Calculations on potassium substituted for lead at the head-to-tail 90° (101) domain boundary in tetragonal PbTiO3 (-1 charge state, defect on the (0, 0, 0) site of the nonpolar parent phase's unit cell, one defect for every 89 Å² of wall) with r²SCAN+rVV10 yield a shortest bond length of K at its most favourable position at the domain wall of 2.74 angstrom, a Bader charge of K at its most stable site at the domain wall of 0.84 e, a shortest bond length of K in the energetically favoured domain of 2.75 angstrom and a K Bader charge in the more stable domain of 0.84 e.